Simulation summary

optB88-vdW//r2SCAN+rVV10 run on clean (0001) facet of Ru, reaction [C6H17N2Si]* + TiCl4 → Cl* + [C6H17N2Si]TiCl3* at a full inhibitor layer of bis(dimethylamino)dimethylsilane (bound by SiMe2(NMe2)2 → SiC6H17N2* + ½ H2; 1.9 per nm²), 1.57 nm² cell (remark: not checked against measurements; from a constrained structure, not a true saddle; the adsorbed precursor is ionized, so this holds only at about one per cell) finished: E_TS − E_IS, with the adsorbed state as initial state (IS) = 0.44 eV